CaAl2O4 [P21/m], Zr substituting for Al (site 2 of 2), 1 in 8; vdW-DF2 (remark: doubtful: it includes the strain energy of another functional's geometry); substitution energy: 2.95 eV
VMo2ZrS8 [Imm2, #44], Sc at the Mo position (Sc_Mo), 1/4 substitution; r2SCAN+D3(BJ); substitution energy: -0.26 eV
Bi2InSb3Te9 [P3m1], Cd substituting for Bi (site 1 of 2), 1 in 6; r2SCAN+rVV10; substitution energy: 0.14 eV
HfTa3V4C8 [Pm], Nb substituting for V (site 2 of 4), 1 in 8; r2SCAN (remark: doubtful: two programs disagree under PBEsol); substitution energy: -0.26 eV
MoCu [P4/mmm], W substituting for Mo, 1 in 16; mBEEF (remark: doubtful: it includes the strain energy of another functional's geometry); substitution energy: 0.24 eV
Zn7Ru9Sb8 [Fm-3m, #225], In at the Zn position (In_Zn) (8-fold site), 1/7 substitution; rev-vdW-DF2 (remark: doubtful: it includes the strain energy of another functional's geometry); substitution energy: 0.95 eV
SnSi4C3Ge2 [P3m1, #156], As at the C position (As_C) (next to 1 Si), 1/9 substitution; PET-OMat-S (machine-learned potential); substitution energy: 0.97 eV
delafossite AgAlO2 [R-3m], Hg substituting for Al, 1 in 7; HSE06 (remark: doubtful: it includes the strain energy of another functional's geometry); substitution energy: 10.20 eV
alpha-Sn [Fd-3m], Pt substituting for Sn, 1 in 32; HSE06 (remark: doubtful: it includes the strain energy of another functional's geometry); substitution energy: 0.66 eV
ZrInSb2 [Amm2], Ti substituting for Zr, 1 in 6; MS-PBEl (remark: doubtful: it includes the strain energy of another functional's geometry); substitution energy: 0.97 eV
Y3Sc3RuBi2 [P31m], Pb substituting for Bi, 1 in 6; r2SCAN+SOC (remark: doubtful: it includes the strain energy of another functional's geometry); substitution energy: 0.31 eV
Cu2Ba3Rb2Sb2S10 [P-1, #2], As at the S position (As_S) (next to 1 Sb), 1/20 substitution; LDA (remark: doubtful: it includes the strain energy of another functional's geometry); substitution energy: 2.85 eV
delafossite CuYO2 [R-3m, #166], Ga at the Cu position (Ga_Cu), 1/13 substitution; r2SCAN+rVV10; substitution energy: 0.02 eV
β-ZnP2 [P21/c], In substituting for Zn (site 1 of 2), 1 in 8; PET-OMat-S (machine-learned potential); substitution energy: 0.86 eV
GaInS2 [I4/mcm, #140], Hg at the Ga position (Hg_Ga), 1/8 substitution; AM05 (remark: doubtful: it includes the strain energy of another functional's geometry); substitution energy: 1.39 eV
HgTe [F-43m, #216], Ni at the Hg position (Ni_Hg), 1/16 substitution; MS-PBEl (remark: doubtful: it includes the strain energy of another functional's geometry); substitution energy: 0.88 eV